Calculated properties

The (011) surface of CsAuTe2Se (C2/c) was studied in r2SCAN+rVV10, where its surface energy per unit area equals 0.3 J/m2.
A (151)-oriented surface of Mn₅Ir (Cmmm) was studied in r2SCAN, where its work function Φ equals 4.4 eV.
A (3-1-21)-oriented surface of Chevrel Mo₃Se₄ was studied in r2SCAN+rVV10, where its surface energy per unit area equals 0.6 J/m2.
NdGaTe₂ (Pmc2₁) was studied in HSE06 (remark: 4f levels left out), where its theoretical energy band gap equals 0.0 eV.
Within HSE06, CuPt-ordered GaAlAs₂ is found to have a theoretical direct gap Eg^dir of 1.69 eV, a mass density of 4.46 g/cm^3 and an energy above the convex hull of competing phases of 3 meV/atom.
A (211)-oriented surface of HfPdGa₂ (Pnma) was studied in r2SCAN, where its hydrogen adsorption energy calculated with the r²SCAN functional equals -0.70 eV, its nitrogen adsorption energy calculated with the r²SCAN functional equals -0.91 eV and its E_ads(H) − E_ads(N) (r2SCAN) equals 0.214 eV.
MnCo₇Si₁₆ (Fm-3m) (spin-paired calculation) was studied in r2SCAN, where its mass density equals 5.03 g/cm^3, its E_coh equals 4.95 eV/atom and its DOS(EF) equals 0.49 per eV per atom.
Interstitial Fe in MgAl2GeN4 (I-42m) was studied in the study of a defect (r2SCAN, against HSE06's band edges), where its formation energy of the defect with the Fermi level at mid-gap, under growth conditions that favour it equals 5.16 eV and its formation energy of the interstitial with the Fermi level at midgap, referenced to the pure element equals 5.07 eV.
Pd3PtS4 (P42/m) was studied in r2SCAN, where its shear elastic modulus equals 40 GPa and its elastic modulus equals 110 GPa.
A (101)-oriented surface of Hf₃BN₂ (Immm) (sites: 1) was studied in RPA, on RPBE's structures, where its E_ads(N) from the RPA equals -1.90 eV.
Within r2SCAN, orthorhombic perovskite SrOsO₃ is found to have a mass density of 8.77 g/cm^3, an energy above the convex hull of competing phases of 70 meV/atom, an E_coh of 5.60 eV/atom and a DOS(EF) of 0.22 per eV per atom.
CsAs₃O₈ (C2/c) was studied in DD-r2SCANH with spin-orbit coupling, where its theoretical energy band gap equals 6.5 eV.
Sr₂Si₅N₈ (Pmn2₁) was studied in HSE06, where its volume per atom equals 12 Å^3/atom.
Mn₃FeCo₄ (P4/mmm) was studied in r2SCAN, where its lowest formation energy of an AB + BA antisite defect pair equals -0.54 eV.
NdPa₂O₆ (Immm) was studied in HSE06 (remark: 4f levels left out), where its theoretical direct gap Eg^dir equals 1.21 eV.
Within r2SCAN, EuGe2-type strontium digermanide is found to have an E_form of -0.6 eV/atom.